Calculated properties

We ran BEEF-vdW, on RPBE's structures on an Ag<sub>8</sub>In<sub>2</sub>Sn(51-1) slab (C2/m, #12) (slab: large) (remark: relaxed again to a volume 8% larger than its try's) and found that its ΔE_H<sub>2</sub>O* (BEEF-vdW) is -0.15 eV, its ΔE_NH<sub>3</sub>* (BEEF-vdW) is -0.29 eV and its E<sub>ads</sub>(H<sub>2</sub>O) − E<sub>ads</sub>(NH<sub>3</sub>) (BEEF-vdW) is 0.137 eV.

When the (103) surface of SrCu2Ge2 (I4/mmm) (slab: large) is calculated with BEEF-vdW, on RPBE's structures, the ΔE_H<sub>2</sub>O* (BEEF-vdW) is -0.59 eV, the ΔE_NH<sub>3</sub>* (BEEF-vdW) is -0.69 eV and the E<sub>ads</sub>(H<sub>2</sub>O) − E<sub>ads</sub>(NH<sub>3</sub>) (BEEF-vdW) is 0.105 eV.

When a Fe<sub>3</sub>Co<sub>4</sub>Ga(100) slab (P4/mmm, #123) (slab: large) is calculated with BEEF-vdW, on RPBE's structures, the ΔE_H<sub>2</sub>O* (BEEF-vdW) is -0.36 eV, the ΔE_NH<sub>3</sub>* (BEEF-vdW) is -0.69 eV and the E<sub>ads</sub>(H<sub>2</sub>O) − E<sub>ads</sub>(NH<sub>3</sub>) (BEEF-vdW) is 0.33 eV.